Calculated properties

Q: What does r2SCAN+D3(BJ) give for Br1 Cl1 Nb1 (space group P3m1)?
A: The D$_{calc}$ is 5.479 g cm⁻³, the average nearest-neighbor distance is 2.593 Å and the average of the 6 shortest interatomic distances from the Nb site is 2.610 Å.

Task: estimate the r2SCAN result for Ca1 In1 Ni2 Zn2 (space group P$\bar{3}$m1).
Answer: D$_{calc}$ 6.397 g cm⁻³, average nearest-neighbor distance 2.603 Å, cell length a 4.214 Å, c lattice constant 6.804 Å and average of the 12 shortest interatomic distances from the In site 2.756 Å

Q: What does HSE06 give for Ba2 Ir1 Ni1 O6 (space group Fm$\bar{3}$m) (biaxially strained by +2% in the (001) plane) (remark: doubtful: two programs disagree under PBEsol)?
A: The D$_{calc}$ is 7.787 g cm⁻³, the average nearest-neighbor distance is 2.122 Å, the minimum first-shell coordination distance d$_{min}$ of O is 1.913 Å, the maximum distance from O to its first-shell neighbors is 2.159 Å and the out-of-plane strain normal to (001) is -1.750 %.

Q: What does r2SCAN give for CdHg3Bi4As4 (space group P3m1)?
A: The D$_{calc}$ is 9.097 g cm⁻³, the average nearest-neighbor distance is 2.896 Å, the cell length a is 8.312 Å, the c lattice constant is 5.643 Å, the mean Hg–neighbor distance (6 nearest neighbors) is 3.176 Å and the mean Cd–neighbor distance (6 nearest neighbors) is 3.132 Å.

Q: What does r2SCAN give for Cu2 Ni3 W1 (space group P4/mmm)?
A: The D$_{calc}$ is 11.57 g cm⁻³, the average nearest-neighbor distance is 2.479 Å, the cell length a is 2.642 Å and the average of the 12 shortest interatomic distances from the Cu site is 2.521 Å.

Task: estimate the r2SCAN result for Ca1 N2 O4 Ta2 Zn1 (space group I$\bar{4}$2m).
Answer: D$_{calc}$ 7.928 g cm⁻³, average nearest-neighbor distance 2.086 Å, cell length a 5.382 Å, c lattice constant 8.090 Å, mean Ca–neighbor distance (8 nearest neighbors) 2.582 Å and mean Zn–neighbor distance (8 nearest neighbors) 2.504 Å

Q: What does r2SCAN give for Co3 Ni2 (space group R$\bar{3}$m)?
A: The D$_{calc}$ is 9.203 g cm⁻³, the average nearest-neighbor distance is 2.454 Å, the cell length a is 2.459 Å, the c lattice constant is 30.41 Å and the average of the 12 shortest interatomic distances from the Co site is 2.465 Å.

Q: What does HSE06 give for Al1 Cd1 N3 Si1 (space group P2$_1$)?
A: The D$_{calc}$ is 5.136 g cm⁻³, the average nearest-neighbor distance is 1.845 Å, the cell length a is 5.557 Å, the lattice parameter b is 5.050 Å, the c lattice constant is 5.566 Å and the lattice angle β of the conventional cell is 119.9 degrees.

Q: What does r2SCAN give for Al1 Ba2 Ga1 Sn2 Zn4 (space group Amm2)?
A: The D$_{calc}$ is 6.034 g cm⁻³, the average nearest-neighbor distance is 2.830 Å, the c lattice constant is 11.18 Å, the mean Al–neighbor distance (5 nearest neighbors) is 2.680 Å and the mean Ga–neighbor distance (5 nearest neighbors) is 2.652 Å.

Task: estimate the r2SCAN result for Al4 Ga1 Sb5 (space group Imm2).
Answer: D$_{calc}$ 4.449 g cm⁻³, average nearest-neighbor distance 2.668 Å, cell length a 4.366 Å, lattice parameter b 21.81 Å, c lattice constant 6.164 Å and average of the 4 shortest interatomic distances from the Sb site 2.671 Å

Task: estimate the r2SCAN result for Ag4 Ti3 Zr1 (space group P4mm).
Answer: D$_{calc}$ 7.824 g cm⁻³, average nearest-neighbor distance 2.812 Å, cell length a 4.686 Å, c lattice constant 6.441 Å and average of the 14 shortest interatomic distances from the Ag site 3.022 Å

Task: estimate the r2SCAN result for TaVB4 (space group P6/mmm) (1 + 1 superlattice).
Answer: D$_{calc}$ 9.010 g cm⁻³, average nearest-neighbor distance 1.960 Å, cell length a 3.045 Å, c lattice constant 6.313 Å, mean Ta–neighbor distance (12 nearest neighbors) 2.419 Å and mean V–neighbor distance (12 nearest neighbors) 2.308 Å

Task: estimate the HSE06+D3 result for Cu2SnBr6 (space group R-3) (at 8 GPa).
Answer: D$_{calc}$ 6.219 g cm⁻³, average nearest-neighbor distance 2.537 Å, minimum first-shell coordination distance d$_{min}$ of Sn 2.574 Å, maximum distance from Sn to its first-shell neighbors 2.574 Å and relative volume change -24.82 %

Task: estimate the r2SCAN result for As3 Ga1 In4 N2 (space group Imm2).
Answer: D$_{calc}$ 6.096 g cm⁻³, average nearest-neighbor distance 2.245 Å, cell length a 3.930 Å, lattice parameter b 19.58 Å, c lattice constant 5.533 Å and mean N–neighbor distance (4 nearest neighbors) 2.174 Å

Q: What does r2SCAN give for Ir10 Ni1 Pt1 (space group I4/mmm)?
A: The D$_{calc}$ is 21.45 g cm⁻³, the average nearest-neighbor distance is 2.695 Å, the cell length a is 3.837 Å, the c lattice constant is 22.88 Å, the mean Pt–neighbor distance (12 nearest neighbors) is 2.705 Å and the mean Ni–neighbor distance (12 nearest neighbors) is 2.705 Å.

Task: estimate the r2SCAN result for Ga1 N1 V2 (space group R$\bar{3}$m).
Answer: D$_{calc}$ 6.568 g cm⁻³, average nearest-neighbor distance 2.168 Å, cell length a 2.910 Å, c lattice constant 19.20 Å and average of the 3 shortest interatomic distances from the V site 1.982 Å